Simulation summary

We ran HSE06-D3(BJ)//r2SCAN+rVV10 on the etch step *Ga + *AsH2 + HCl(g) → *Ga-Cl + AsH3(g) (HCl turning AsH2 into AsH3, with its Cl going to Ga; once the site has reacted with 2 HCl) on pristine In0.5Ga0.5As(110) (in-plane cell area of 1.46 nm²) (remark: not checked against measurements; a barrierless path may exist; a lower path may exist; the alloy is an ordered stand-in) and found that its barrier height ΔE‡ above the adsorbed pre-reaction complex is 0.89 eV, its energy of the transition state with respect to the infinitely separated reactants is 0.29 eV and its reverse barrier from the adsorbed products is 0.35 eV. When a C atom (in C4H12N2Sb; bonded to 3 H and N; 1.2 Å above the adsorbate-free surface's top heavy atom) of the adsorbed product of the step O-H* + Sb(NMe2)3 → O-Sb(NMe2)2* + HNMe2 on hydroxylated monoclinic HfO2(-111), with 2.3 terminal OH and 2.3 bridging OH per nm² (coverage 0.76 per nm²) is calculated with HSE06 ΔSCF on r2SCAN+rVV10 geometries (remark: its lab check passed, but had no case like this; the product may have lower forms; less sure, as electrons probably drifted into a level that the hole pulls down), the C 1s binding energy (referenced to the vacuum level of the adsorbate-free surface, calibrated to one measured line) is 290.44 eV. We ran r2SCAN+rVV10//rev-vdW-DF2 on the reaction Zr(C2H4)CpCl2* → ZrCpCl2* + C2H4* on Al-terminated D023-ZrAl3(110) (remark: this method puts whole depositions too far uphill) and found that its reaction energy relative to isolated adsorbed species, without coadsorbate interactions is -0.33 eV. When cleavage along a (0001) plane doped with Al at Ru sites in ruthenium metal (P63/mmc) (Al coverage of the plane 15.79 atoms nm⁻² or 1 per primitive 1×1 cell, no net cell charge, cleavage through a 2.13 Å interlayer gap) is calculated with PBEsol on rescaled r2SCAN geometries (remark: not checked against measurements), the relaxed work of separation W_sep (both surfaces combined) is 5.20 J m-2. When an O atom (of a hydroxyl; neighbours In at 2.10 Å (which has 6 O), In at 2.27 Å (6 O), In at 2.48 Å (7 O); H at 0.973 Å; 0.97 Å from the defect) at interstitial H (charge +1; as a hydroxyl; nearest metals In at 2.4 Å, In at 2.4 Å, In at 2.5 Å, In at 2.7 Å and In at 3.5 Å) in In2O3 (amorphous) is calculated with LAK with a full core hole on r2SCAN geometries (remark: such values missed their lab check; a learned potential made the glass; the structure isn't a minimum in HSE06), the O K-edge onset energy relative to that of the same atom in the defect-free cell is 2.15 eV and the defect-induced shift of the same atom's O K-edge absorption centroid is 0.89 eV. We ran rev-vdW-DF2 on an ordered monolayer of the carboxylic acid C7H5F9O2 (R-COOH → RCOO* + H*, R = 1H,1H,2H,2H-perfluorohexyl, H* on a surface anion) on (-111) face of bare monoclinic ZrO2 (coverage 3.38 molecules nm⁻², 3 per surface cell) (remark: this kind of calculation missed its lab check; such changes were mostly too negative) and found that its ΔΦ (vacuum level shift, no band bending) is 0.15 eV. We ran r²SCAN on the F_O defect in amorphous Ga2O3 (in place of an O atom that had three Ga nearest neighbors at 1.85, 1.85 and 1.96 Å) (remark: a learned potential made the glass; not checked against measurements; one site in one model) and found that its Fermi level, counted upwards from the conduction band minimum, at which the ion takes two electrons and parts into a neutral O vacancy and a distant ion (charge +1) is 0.25 eV. We ran HSE06 on r2SCAN geometries on an O atom (neighbours Zn at 1.87 Å (which has 3 O), Zn at 2.02 Å (4 O), Zn at 2.08 Å (4 O), In at 2.26 Å (5 O); 1.49 Å from the defect) at an O vacancy (charge +2; the missing O was bonded to 1 In and 3 Zn; nearest metals Zn at 2.1 Å, Zn at 2.1 Å, In at 2.5 Å, Zn at 2.8 Å and In at 3.3 Å) in amorphous In-Zn oxide (In:Zn = 1:3) (remark: such values missed their lab check; a learned potential made the glass; the sign means little, as η is near 1) and found that its ¹⁷O quadrupole coupling C_Q (eQV_zz/h) is -1.41 MHz and its asymmetry parameter of the nuclear quadrupole interaction is 0.94. When a titanium–carbon defect pair (Ti_Al–C_N) in aluminium nitride (charge -1, spin 1/2, about Cs symmetry, nucleus: Ti with 1 C at 1.93 Å and 3 N at 2.02 to 2.10 Å, part of the defect and with the most spin) is calculated with r2SCAN on HSE06 geometries (remark: not checked against measurements; the sign means little, as η is near 1), the nuclear quadrupole coupling constant C_Q of ⁴⁷Ti is -30.6 MHz. When a substitutional silicon impurity at the tellurium site (Si_Te) in BiSbTe3 (P2/m) (ordered-alloy host, defect on the 2n Wyckoff position with 1 Sb and 2 Bi neighbours (mean distance 3.04 Å)) is calculated with DD-RSH-CAM, the nearest-neighbour Si–Te distance, charge state 0 is 2.68 Å, the magnitude of the Si displacement from its lattice site for defect charge 0 is 0.27 Å, the nearest-neighbour Si–Sb distance, charge state -2 is 2.70 Å and the magnitude of the Si displacement from its lattice site for defect charge -2 is 0.19 Å. We ran r²SCAN on rock salt GaN with Zn on 4.17% of the cation sites and Sn on 4.17% of the cation sites (stress-free, one quasi-random Ga44Zn2Sn2N48 cell) (remark: the same calculation in r2SCAN+rVV10 missed its lab check) and found that its E − E_wz is 902.4 meV per formula unit. We ran TASK on r2SCAN geometries on Sb-site-doped GaSb (F-43m) with 2.7×10²⁰ S atoms per cm³ (1.56% of that sublattice) (periodically repeated neutral impurity, at the pure host's r2SCAN+rVV10 lattice constants, SOC not included) (remark: not checked against measurements) and found that its dopant-induced VB edge shift (host-core reference) is -0.044 eV, its band-unfolding weight of the VBM state is 97 % and its sulfur character of the valence band edge is 0.4 %. We ran r2SCAN+rVV10 on rescaled r2SCAN geometries on argon interstitial migration in iridium (Fm-3m) (remark: not checked against measurements; the small cell strains the interstitial, raising its energy; the small cell strains the saddle, raising its energy) and found that its migration barrier for 3D diffusion without ZPE correction is 1.18 eV and its ZPE-corrected 3D migration barrier (ZPE from r2SCAN) is 1.15 eV. We ran r²SCAN on an O atom (bonded to 2 In and 2 Zn; 3.81 Å from the defect) at an O vacancy holding one H (charge +1; as H on metal; the missing O was bonded to 2 In, 1 Ga and 1 Zn; nearest metals In at 2.0 Å, In at 2.1 Å, Ga at 2.7 Å, Zn at 2.9 Å and Zn at 3.0 Å) in amorphous indium gallium zinc oxide with an atomic ratio of In:Ga:Zn = 3:2:1 (remark: not checked against measurements; a learned potential made the glass; without the cell's charged background, about 0.2 eV higher per unit of positive charge; with the core hole its sign may differ) and found that its O 1s binding energy shift without final-state effects, relative to the O average in the defect-free film is -0.09 eV and its initial-state O 1s core-level binding energy shift relative to the same atom in the defect-free structure is 0.22 eV. When interfacial Zr in the Mo(110)/two-layer graphene coincidence supercell (1 solute per 1.12 nm², 16:22 surface-cell coincidence, twist 6.2°, graphene strain -0.1% and -2.6%) is calculated with r2SCAN+rVV10 (remark: the same calculation in r2SCAN missed its lab check; an idealized interface, with no sites tried inside the graphene), the Rice-Wang change in work of separation per solute atom, solute on the Mo fracture surface (negative if embrittling) is 0.67 eV and the areal change in interface separation energy caused by the solute, solute left on the Mo surface is 0.10 J m-2. We ran r2SCAN-D4/SMD//B3LYP-D4 on the combined attack of H3PO4(aq) and H3O⁺(aq) that cleaves the Si–N bond in silicon nitride modeled as the cluster Si(NHSiH3)3-NH2 (extra explicit H2O: 3, etchant: 1 mol/L, preassociated, mechanism: associative) (remark: this method missed its lab check; the change with temperature is unreliable; ωB97M-V's Si-N barriers are far below those from measured etch rates) and found that its log10(k_Eyring/s⁻¹) per bond at 160 °C with 1 mol/L pre-associated etchant is 9.4. We ran r2SCAN+rVV10 on antipolar orthorhombic (Pbca) ZrO2 with N on 3.12% of the anion sites and F on 3.12% of the anion sites (stress-free, Zr32O60N2F2 cell) (remark: not checked against measurements) and found that its minimum pseudocubic lattice parameter is 5.044 Å, its intermediate pseudocubic lattice constant is 5.101 Å and its longest cell edge in the pseudocubic setting is 5.259 Å. We ran ωB97M-V//ωB97X-D3(BJ) on the gas-phase protolysis Pt(CH3)3Cp + HI → Pt(CH3)2CpI + CH4 (remark: this method missed its lab check on activation energies) and found that its TS enthalpy at 298 K relative to separated reactants (singlet pathway, step 2 of 2) is 82.5 kJ mol⁻¹. We ran binary-encounter-Bethe (BEB) theory on Hartree-Fock orbitals with an ωB97M-V threshold on gaseous Mg(OH)(OMe) (name: hydroxo(methoxo)magnesium) (remark: this method missed its lab check) and found that its peak electron-impact TICS is 9.10 Å². When a vacancy–nitrogen defect pair (Va_O–N_O) in argutite (germanium oxide) (charge 0, spin 1/2, about C2v symmetry, nucleus: O with 3 Ge at 1.88 to 1.92 Å, 3.52 Å from the atom with the most spin, mean of 2 alike) is calculated with DD-PBE0 on HSE06 geometries (remark: this charge is never the stable one), the isotropic hyperfine interaction with the oxygen-17 nucleus is -29.4 MHz, the uniaxial hyperfine constant b of the oxygen-17 nucleus (A∥ = a + 2b) is -2.72 MHz, the ¹⁷O quadrupolar coupling constant C_Q is 8.55 MHz and the spin density integrated over the atom's Voronoi cell is 0.021 electrons. When tetragonal (P4mm) PbTiO3(001) sandwiched between short-circuited Fe(001) electrodes (thickness 17 cation planes, terminated by PbO, body-centered cubic iron strained to match the ferroelectric, abrupt junctions, single-domain state) is calculated with r2SCAN+rVV10 (remark: not checked against measurements), the out-of-plane strain at the film center relative to bulk with the same in-plane lattice parameters is -1.2 % and the mean out-of-plane polar cation–anion off-centring in the bulk material is 0.41 Å. We ran ωB97M-V/SMD//B3LYP-D4 on the breaking of the Si-N bond by F⁻(aq) in silicon nitride modeled as the cluster Si(NH2)3-NH2 (6 additional explicit H₂O, etchant at 1 mol L⁻¹, associative reaction path) (remark: this method missed its lab check; the change with temperature is unreliable; ωB97M-V's Si-N barriers are far below those from measured etch rates) and found that its overall free-energy barrier ΔG‡ (80 °C, largest climb from the reactants or any earlier minimum) is 55.1 kJ mol⁻¹ and its log10 of the reaction rate per bond in 1/s from the Eyring equation at 80 °C with 1 M etchant is 4.7. We ran HISS on nitrogen on the oxygen site near the interface of a-Al2O3 on a-In3GaZn2O8 (a-In3GaZn2O8 side, 2.4 Å from interface 1, local coordination 2 Ga + 1 Zn) (remark: one site in one model; includes a wider rearrangement of the stack; not converged with the cell's size; its depth differs with its charge; the same calculation in HSE06 missed its lab check) and found that its spacing of the (q/q−1) and (q+1/q) charge transition levels, U_eff = ε(q/q−1) − ε(q+1/q), at q = +4 is 0.15 eV. We ran r²SCAN on an O atom (bonded to 1 In, 2 Ga and 1 Zn; 2.90 Å from the defect) at interstitial H (charge -1; as H on metal; nearest metals In at 1.8 Å, In at 2.1 Å, Ga at 2.7 Å, Ga at 2.8 Å and In at 3.2 Å) in amorphous indium gallium zinc oxide with an atomic ratio of In:Ga:Zn = 2:3:1 (remark: such values missed their lab check; a learned potential made the glass; the structure isn't a minimum in HSE06; usually not the lowest form at this charge; includes a lasting rearrangement of the glass; the sign means little, as η is near 1) and found that its ¹⁷O quadrupole coupling C_Q (eQV_zz/h) is -2.61 MHz and its asymmetry parameter of the nuclear quadrupole interaction is 0.93. We ran PBE0-D3(BJ)/SMD//B3LYP-D4 on Si–N bond cleavage in SiF3-NHBH2 (a cluster model of SiBN) by HF in aqueous solution (3 additional explicit H₂O, etchant at 1 mol L⁻¹, associative reaction path) (remark: this method missed its lab check; the change with temperature is unreliable; ωB97M-V's Si-N barriers are far below those from measured etch rates) and found that its log10 of the reaction rate per bond in 1/s from the Eyring equation at 80 °C with 1 M etchant is 5.1. We ran LAK on r2SCAN geometries on an O atom (bonded to 1 In, 1 Ga and 2 Zn; 3.70 Å from the defect) at an O vacancy with one H 4.0 Å away (charge -1; as H on metal; the missing O was bonded to 1 In, 1 Ga and 1 Zn; the metals nearest to the vacant site are Ga at 1.4 Å, In at 1.7 Å, Zn at 2.2 Å, Zn at 3.3 Å and In at 3.5 Å) in InGaZnO4 (amorphous) (remark: such values missed their lab check; a learned potential made the glass; metals trap two of the electrons, and in HSE06 such forms are almost never as stable as charge +1) and found that its ¹⁷O quadrupole coupling C_Q (eQV_zz/h) is -2.19 MHz. When cyclo[CH(O)CHCHCHCH]* + O* → cyclo[CCHCH(O)CHCH]* + OH* on Rh(100) is calculated with rev-vdW-DF2, the carbon-hydrogen distance in the activated complex (bond being broken) is 1.40 Å, the H–O distance in the transition state, forming bond is 1.33 Å, the ν_imag of the transition state (magnitude, slab frozen) is 1651 cm-1, the Q_ads^TS (Bader, net) is -1.30 e and the ZPVE correction to the forward barrier height is -0.15 eV. We ran ωB97M-V//r2SCAN+rVV10 on the reaction Co(OH)* + Cl* → Co vacancy + CoCl(OH)(g) at a top Co atom (originally bonded to 5 Cl) on CoCl2(10-14) (1.49 nm² cell) (remark: not checked against measurements) and found that its desorption energy of the etching product is 3.63 eV. When Al(N(CH3)2)2(C5H5)_ads → Al(N(CH3)2)2_ads + C5H5_ads on the Al-terminated RuAl (100) surface is calculated with optB88-vdW//rev-vdW-DF2 (remark: the same calculation in rev-vdW-DF2 missed its lab check; an adsorbate's ring lies on the surface, and has nearly left its metal), the forward barrier E_a,fwd, referenced to the adsorbed reactant is 0.45 eV. When an Ir atom dissolved interstitially in amorphous Nb2O5 (in the -1 charge state, mean over the most stable site of each cell) is calculated with r²SCAN (remark: a learned potential made the glass), the Ir Bader charge is 0.04 e and the total magnetization is 0.0 μ_B. We ran r2SCAN with HSE06 band edges on Ta on Si's site in ZrSiO4 (I41/amd) (with the pure elements as reservoirs) (remark: not converged with the cell's size; not checked against measurements) and found that its formation energy for E_F in the middle of the band gap is 1.56 eV and its preferred defect charge q with the electron chemical potential at mid-gap is 1 e. When NH3-assisted hydrolysis of the Si–N bond in the SiCN cluster model Si(CH3)(OH)2-NHSiH3 in aqueous solution (associative alternative to the lowest reaction path identified, at 1 M etchant with 3 more explicit waters) is calculated with ωB97M-V/C-PCM//B3LYP-D4 (remark: this method missed its lab check; ωB97M-V's Si-N barriers are far below those from measured etch rates), the overall free-energy barrier ΔG‡ (25 °C, largest climb from the reactants or any earlier minimum) is 95.2 kJ mol⁻¹.